Computed values

Crystal  Symmetry  Theory  Result
NiHfS3  Pnma, No. 62  r2SCAN+rVV10  mean atomic volume 18.6 Å^3/atom
BaNi2Fe2N4  P4/nbm, No. 125  r²SCAN  mean atomic volume 14.5 Å^3/atom
Y2VTe5  C2/m, No. 12  r2SCAN+rVV10  calculated min. direct gap 0.36 eV
LiGaS2  Pca2_1, No. 29  HSE  strongest IR peak position in HSE06 353 cm⁻¹; integrated molar absorption coefficient of the strongest IR line at the HSE06 level 222 km/mol per formula unit; total IR intensity per unit volume (HSE06) 17.81 km/mol per Å³; HSE06 intensity of the strongest IR band as a share of the total IR intensity 16 %; ω_max(Γ) in HSE06 without LO-TO splitting 423 cm⁻¹